{"formula": "amorphous InGaZnO4", "case": "O atom (bonded to 2 In and 1 Ga; 2.95 Å from the defect) at interstitial H (charge -1; as a hydroxyl; nearest metals Ga at 2.4 Å, Zn at 2.7 Å, In at 2.7 Å, Ga at 2.9 Å and Ga at 3.0 Å)", "xc": "r2SCAN", "remark": "such values missed their lab check; a learned potential made the glass; metals trap two of the electrons, and in HSE06 such forms are almost never as stable as charge +1; includes a lasting rearrangement of the glass", "¹⁷O quadrupolar coupling constant C_Q [MHz]": 4.83, "quadrupolar asymmetry parameter ηQ": 0.71}